DFT results

1. CoMn$_{3}$Ni$_{4}$ (P4/mmm), uniaxially strained by +0.8% along [110]: OFR2 (remark: not the ground state) magnetic moment 1.1 μB/atom
2. Cd$_{2}$SnSiAs$_{4}$ (I-4): PET-OMAD-S (machine-learned potential) shear modulus (Hill average) 25.86 GPa, Young's modulus (Hill average) 67.61 GPa, elastic constant C11 82.75 GPa, elastic constant C12 48.15 GPa, elastic constant C13 46.75 GPa, elastic constant C33 77.61 GPa
3. Ra$_{2}$Mg$_{4}$Se$_{3}$S$_{3}$ (C2): GGA-PBEsol volume 25 Å³/atom
4. TaGeAs (P3$_{2}$12): OFR2 calculated band gap 0.0 eV
5. CuAlSiSe$_{4}$ (I-4): r²SCAN (remark: without LO-TO splitting) highest zone-center phonon 417 cm-1
6. Ba$_{2}$SrMn$_{2}$O$_{8}$ (R-3m), under biaxial strain of +0.75% in the (0001) plane: HSE (remark: without LO-TO splitting) highest zone-center phonon 895 cm-1
7. Ga$_{3}$NP$_{2}$ (Imm2): GGA-PBEsol transverse speed of sound in a polycrystal 3.648 km/s, elastic Debye temperature 471.1 K
8. BaCaPBr (R3m): PET-OMat-S+D3(BJ) (machine-learned potential) lowest optical phonon at the zone centre (negative if imaginary) 69.43 cm⁻¹, mean lattice thermal conductivity at 300 K 1.726 W/(m K), lattice thermal conductivity across the c axis at 300 K 1.966 W/(m K), lattice thermal conductivity along the c axis at 300 K 1.244 W/(m K), mean lattice thermal conductivity at 300 K with a single isotope of each element 1.735 W/(m K)